S_As near the interface of Al2O3 on In0.5Ga0.5As(001) with As termination, 4.0 Å inside the In0.5Ga0.5As from interface 1, where its top As-terminated (001) surface meets Al2O3 by TASK (remark: one site in one model; shallow levels aren't counted) → stable charge across the gap of In0.5Ga0.5As 1 e